{"formula": "Fe6Ge2P", "sg": "P-62m, No. 189", "case": "neutral vacancy on the Fe sublattice (13-fold site), simulation box of 27 atoms", "xc": "PBEsol+DMFT", "largest lasting moment of a d shell in the paramagnet [μB]": 1.881, "largest instantaneous moment of a d shell [μB]": 2.329}
{"formula": "CaSn2Te3", "sg": "P-3m1", "case": "(11-20) surface, 4.5 Å film", "xc": "HISS", "ionization energy [eV]": 5.52}
{"formula": "PbCuF4", "sg": "C2/m, No. 12", "case": "(010) face, slab thickness = 5.7 Å", "xc": "LDA+U", "largest spin moment on one atom [μB]": 0.729}
{"formula": "AlPS4", "sg": "C2/m, No. 12", "case": "ultrathin sheet, 3-layer", "xc": "r2SCAN+D3(BJ)", "hole mass (harmonic mean over directions) [m_e]": 1.009}